When AlMe3 adsorbed on Ru(0001), with a quarter layer of O in hcp hollows (2×2) (coverage 0.99 per nm², intact) is calculated with r2SCAN+rVV10 (remark: partly dissociated, with a bond stretched by over 18%; at best metastable, as a reacted form is lower in r2SCAN+rVV10), the shortest Al_ads–Ru_surf bond distance is 2.61 Å, the shortest C_ads–Ru_surf bond distance is 2.22 Å, the shortest Al_ads–O_surf bond distance is 1.86 Å, the maximum change in Al–C bond length upon adsorption is 0.419 Å and the maximum change in C–H bond length upon adsorption is 0.020 Å.